| compound | system | theory | remark | infrared intensity (per cell, field normal to the surface) [km/mol] |
|---|---|---|---|---|
| α-cristobalite SiO2(101) with 4.9 single silanols per nm² | band of the O-H stretch of hydrogen-bonded OH bonded to Si (the higher in wavenumber of 2 such; one mode per cell) at the reacting site after the step O-Ru(EtCp)* + N2H4 → O-Ru(NHNH2)* + EtCpH (earlier: Ru(EtCp)(dmpd) binds at O-H and loses dmpd as Hdmpd; dmpd = 2,4-dimethylpentadienyl), 1.6 nm² cell | DFT-PBEsol | not checked against measurements; the product may have lower forms | 15 |
| (0001) surface of β-Si3N4 bearing 6.0 NH2 and 6.0 NH per square nanometer | band of the scissor of NH2 bonded to Si (3 modes per cell) at the reacting site after the step N-H* + HfBr4 → N-HfBr3* + HBr, 1.5 nm² cell | rev-vdW-DF2 | not checked against measurements; the product may have lower forms | 43 |